crystal, method, remark, result
"Fm-3m Al(110) on P-43m Cu3NbSe4(110), fit 2", r2SCAN+rVV10 with HSE06 band edges, this method failed a lab check: a barrier's change between two metals on one substrate, electron Schottky barrier 0.891 eV; hole Schottky barrier 1.26 eV
F4̄3m TmNiSb(110)/Fm3̄m Rb₂O(100) interface, r2SCAN+rVV10, -, ideal work of separation (W_sep) 0.452 J/m²; d_min (film–substrate) 3.48 Å; dipole-induced potential shift at the interface 2.28 eV
P6/mmm YB2(11-20) on P4/nmm BiOF(001), r2SCAN+rVV10, this method failed a lab check: work of separation, ideal work of separation (W_sep) 1.22 J/m²
P6̄m2 WC(101̄0)/Fdd2 PdF₄(010) interface, r2SCAN+rVV10, this method failed a lab check: work of separation, ideal work of separation (W_sep) 2.56 J/m²